Computed values

With RPBE-D3(0) on r2SCAN+rVV10 geometries, we obtain for one CO2 molecule on free-standing monolayer h-BN with a six-atom hole (one ring) whose 6 rim atoms each carry one H (remark: r2SCAN+rVV10 missed its lab check on the few such cases measured; bonds of the sheet break open; the molecule pulls one of the sheet's atoms from its place; one such state, which may not be the lowest) an energy relative to the free gas (chemisorbed) of -0.45 eV.
Calculations on one molecule of CO on freestanding holey graphene with one carbon hexagon removed and the 6 C atoms bordering the hole exchanged for O with rev-vdW-DF2 on r2SCAN+rVV10 geometries (remark: r2SCAN+rVV10 missed its lab check on the few such cases measured; partly strain, at r2SCAN+rVV10's lattice constant) yield a permeation TS energy (gas-phase reference) of 0.104 eV and a permeation barrier height E(TS) − E(physisorbed) of 0.247 eV.
Calculations on one H2 molecule on free-standing monolayer 1H-MoS2 with two S vacancies, one in each face and as close as they can be with rev-vdW-DF2 on r2SCAN+rVV10 geometries (remark: r2SCAN+rVV10 missed its lab check on the few such cases measured; the gas bonds to the opening on its way, and may stay there; the molecule splits and forms again on the way; the molecule can also react with the sheet; partly strain, at r2SCAN+rVV10's lattice constant) yield a permeation TS energy (gas-phase reference) of 0.88 eV and a permeation barrier height E(TS) − E(physisorbed) of 0.95 eV.
Calculations on one He atom on free-standing monolayer h-BN with a single N vacancy (the relaxed defect's two sides differ, and one is called the upper) with r2SCAN+rVV10 (remark: r2SCAN+rVV10 missed its lab check on the few such cases measured) yield a permeation TS energy (gas-phase reference) of 3.65 eV, an adsorption energy (in its physisorption well on the upper side, negative if bound) of -0.016 eV and a barrier to pass through the sheet from its physisorption well on the upper side of 3.66 eV.
With HSE06-D3(BJ) on r2SCAN+rVV10 geometries, we obtain for a single CO2 molecule on a pristine freestanding hexagonal SiO2 bilayer (remark: r2SCAN+rVV10 missed its lab check on the few such cases measured; partly strain, at r2SCAN+rVV10's lattice constant) a permeation TS energy (gas-phase reference) of 0.81 eV, a permeation barrier height E(TS) − E(physisorbed) of 0.98 eV and an energy barrier from the in-pore well to the highest point of the permeation path of 0.57 eV.
With RPBE-D3(0) on r2SCAN+rVV10 geometries, we obtain for one H2 molecule on free-standing monolayer 1H-WSe2 with two Se vacancies, one in each face and as close as they can be (remark: r2SCAN+rVV10 missed its lab check on the few such cases measured; the gas bonds to the opening on its way, and may stay there; the molecule splits and forms again on the way; the molecule can also react with the sheet; partly strain, at r2SCAN+rVV10's lattice constant) a permeation TS energy (gas-phase reference) of 1.02 eV and a permeation barrier height E(TS) − E(physisorbed) of 1.14 eV.
Calculations on one argon atom on suspended defect-free monolayer 1H-MoS2 with RPBE-D3(0) on r2SCAN+rVV10 geometries (remark: r2SCAN+rVV10 missed its lab check on the few such cases measured; partly strain, at r2SCAN+rVV10's lattice constant) yield a permeation TS energy (gas-phase reference) of 13.47 eV and a permeation barrier height E(TS) − E(physisorbed) of 13.56 eV.
Calculations on a single Xe atom on free-standing nanoporous graphene (one hexagon of six C atoms removed, 6 pore-edge atoms substituted by N) with HSE06-D3(BJ) on r2SCAN+rVV10 geometries (remark: r2SCAN+rVV10 missed its lab check on the few such cases measured; partly strain, at r2SCAN+rVV10's lattice constant) yield a permeation TS energy (gas-phase reference) of 1.97 eV and a permeation barrier height E(TS) − E(physisorbed) of 2.25 eV.
With r2SCAN+rVV10, we obtain for the Kr-graphene system (single atom, defect-free sheet, no substrate) (remark: r2SCAN+rVV10 missed its lab check on the few such cases measured; bonds of the sheet break open) a permeation TS energy (gas-phase reference) of 19.45 eV and a permeation barrier height E(TS) − E(physisorbed) of 19.57 eV.
Calculations on one Ne atom on free-standing monolayer h-BN with a four-atom hole (one N and its three neighbours) whose 6 rim atoms each carry one H with HSE06-D3(BJ) on r2SCAN+rVV10 geometries (remark: r2SCAN+rVV10 missed its lab check on the few such cases measured; partly strain, at r2SCAN+rVV10's lattice constant) yield a permeation TS energy (gas-phase reference) of 0.57 eV and a permeation barrier height E(TS) − E(physisorbed) of 0.61 eV.
With r2SCAN+rVV10, we obtain for one Ne atom on free-standing pristine monolayer 1H-WS2 (remark: r2SCAN+rVV10 missed its lab check on the few such cases measured) a permeation TS energy (gas-phase reference) of 8.91 eV, a ΔE_ads in the physisorption well (negative when bound) of -0.054 eV, an energy in the potential well inside the pore with respect to the isolated gas species of 8.85 eV, a permeation barrier height E(TS) − E(physisorbed) of 8.96 eV and an energy barrier from the in-pore well to the highest point of the permeation path of 0.062 eV.
Calculations on one Ne atom on free-standing graphene with a 21.8° tilt boundary of pentagons and heptagons with HSE06-D3(BJ) on r2SCAN+rVV10 geometries (remark: r2SCAN+rVV10 missed its lab check on the few such cases measured; partly strain, at r2SCAN+rVV10's lattice constant) yield a permeation TS energy (gas-phase reference) of 13.20 eV and a permeation barrier height E(TS) − E(physisorbed) of 13.23 eV.
With r2SCAN+rVV10, we obtain for one Ar atom on free-standing graphene with a six-atom hole (one ring) (remark: r2SCAN+rVV10 missed its lab check on the few such cases measured) a permeation TS energy (gas-phase reference) of 0.37 eV, a ΔE_ads in the physisorption well (negative when bound) of -0.115 eV and a permeation barrier height E(TS) − E(physisorbed) of 0.48 eV.
Calculations on one argon atom on suspended defect-free monolayer 1H-WS2 with HSE06-D3(BJ) on r2SCAN+rVV10 geometries (remark: r2SCAN+rVV10 missed its lab check on the few such cases measured; partly strain, at r2SCAN+rVV10's lattice constant) yield a permeation TS energy (gas-phase reference) of 14.58 eV and a permeation barrier height E(TS) − E(physisorbed) of 14.71 eV.
With RPBE-D3(0) on r2SCAN+rVV10 geometries, we obtain for atomic helium (one atom) on freestanding 1L 1H-MoS2 with one vacancy in the top S sublayer (remark: r2SCAN+rVV10 missed its lab check on the few such cases measured; partly strain, at r2SCAN+rVV10's lattice constant) a permeation TS energy (gas-phase reference) of 5.30 eV and a barrier to pass through the sheet from its physisorption well on the upper side of 5.33 eV.
With RPBE-D3(0) on r2SCAN+rVV10 geometries, we obtain for one Ar atom on free-standing monolayer h-BN with a six-atom hole (one ring) whose 6 rim atoms each carry one H (remark: r2SCAN+rVV10 missed its lab check on the few such cases measured; partly strain, at r2SCAN+rVV10's lattice constant) a permeation TS energy (gas-phase reference) of 1.45 eV and a permeation barrier height E(TS) − E(physisorbed) of 1.55 eV.
Calculations on one H2 molecule on free-standing pristine monolayer InSe with rev-vdW-DF2 on r2SCAN+rVV10 geometries (remark: r2SCAN+rVV10 missed its lab check on the few such cases measured; partly strain, at r2SCAN+rVV10's lattice constant) yield a permeation TS energy (gas-phase reference) of 1.69 eV, a permeation barrier height E(TS) − E(physisorbed) of 1.73 eV and an energy barrier from the in-pore well to the highest point of the permeation path of 1.12 eV.
With r2SCAN+rVV10, we obtain for one Ar atom on pristine 2D SiO2 (freestanding hexagonal bilayer) (remark: r2SCAN+rVV10 missed its lab check on the few such cases measured) a permeation TS energy (gas-phase reference) of 1.07 eV, a ΔE_ads in the physisorption well (negative when bound) of -0.119 eV, an energy in the potential well inside the pore with respect to the isolated gas species of -0.032 eV, a permeation barrier height E(TS) − E(physisorbed) of 1.19 eV and an energy barrier from the in-pore well to the highest point of the permeation path of 1.10 eV.